We ran r2SCAN on Fe2IrGa (space group P4/mmm, No. 123) and found that its resistivity times mean free path along worst axis is 13.9 ×10⁻¹⁶ Ω m² and its spin polarisation of current is 19 %. When Ti6CuSn2 (space group P-62m, No. 189) is calculated with r2SCAN, the resistivity times mean free path along worst axis is 65.6 ×10⁻¹⁶ Ω m². We ran r2SCAN on YSc2MgO (space group P4/mmm, No. 123) and found that its resistivity times mean free path along worst axis is 20.4 ×10⁻¹⁶ Ω m². When Ti8CN2 (space group C2/m, No. 12) is calculated with r2SCAN, the resistivity times mean free path along worst axis is 41.2 ×10⁻¹⁶ Ω m². We ran r2SCAN on TaNbPt (space group Fmm2) and found that its resistivity times mean free path along worst axis is 12.7 ×10⁻¹⁶ Ω m². We ran r2SCAN on Mg4IrAg2 (space group R-3m, No. 166) and found that its resistivity times mean free path along worst axis is 16.3 ×10⁻¹⁶ Ω m². When La3Pt4Sn4 (space group Immm, No. 71) is calculated with r2SCAN, the resistivity times mean free path along worst axis is 37.9 ×10⁻¹⁶ Ω m². When LaMgSiH (space group P4/nmm) is calculated with r2SCAN, the resistivity times mean free path along worst axis is 477 ×10⁻¹⁶ Ω m².